Calculated properties

rubidium lithium copper oxide (Rb4LiCuO4) in C2/m; DFT-r2SCAN; net magnetization 0.00 μB/atom
hafnium tantalum boride (Hf2TaB6) in P6_3/mmc; DFT-r2SCAN; net magnetization 0.00 μB/atom
half-Heusler NiSnTi; DFT-HSE06; net magnetization 0.00 μB/atom
sodium cobalt fluoride (NaCoF4) in P1; r2SCAN+U; net magnetization 0.22 μB/atom
RbCoO2 in Pna21; r2SCAN+U; net magnetization 0.00 μB/atom
potassium gold hydride (KAuH6) in R-3m; DFT-r2SCAN; net magnetization 0.00 μB/atom
Ni-Cd-In compound Ni2CdIn in Fm-3m; DFT-r2SCAN; net magnetization 0.00 μB/atom
ordered MoSb0.25As0.75 in Pm; DFT-r2SCAN; net magnetization 0.00 μB/atom
V5Si3B in P63/mcm; DFT-r2SCAN; net magnetization 0.00 μB/atom
Ag2ILiS in Fmm2; r2SCAN+rVV10; net magnetization 0.00 μB/atom
BN6P3 in P-1; DFT-PBE; net magnetization 0.00 μB/atom
AlAsHg3Te3 in R3m; r2SCAN+rVV10; net magnetization 0.00 μB/atom
AlLa2NiO8Sr2 in Cmmm; r2SCAN+U; net magnetization 0.00 μB/atom
hexagonal Cl3La; r2SCAN0; net magnetization 0.00 μB/atom
lead fluoride (PbF2) in P-62m; DFT-HSE06; net magnetization 0.00 μB/atom
cesium scandium bromide (Cs3ScBr6) in Fm-3m; r2SCAN+rVV10; net magnetization 0.00 μB/atom